With GGA-PBEsol, we obtain for W2GeP (space group P4mm) a density of states within about 0.2 eV of the Fermi energy of 0.320 states/eV per atom, an average Fermi velocity of 5.530 10⁵ m/s, a polycrystalline shear modulus in the Voigt-Reuss-Hill approximation of 155.2 GPa, an isotropic Young's modulus in the Voigt–Reuss–Hill (VRH) scheme of 381.0 GPa, a single-crystal elastic constant C11 of 397.2 GPa and a single-crystal elastic constant C12 of 178.8 GPa.
With HSE06, we obtain for ZrNbN2 (zirconium niobium nitride) (space group Pmma) (in the unit cell of TaNbN2) a density of states within about 0.2 eV of the Fermi energy of 0.288 states/eV per atom.
Calculations on Sn2GeSi2 (space group R-3m) with r2SCAN+SOC yield a density of states within about 0.2 eV of the Fermi energy of 0.096 states/eV per atom.
With HSE06, we obtain for NiB4 (nickel boride) (space group R-3m) (under biaxial strain of +1% in the (0001) plane) a density of states within about 0.2 eV of the Fermi energy of 0.108 states/eV per atom, a strain energy of 1.831 meV atom⁻¹ and a mean in-plane normal stress in the tension-positive convention of 4.202 GPa.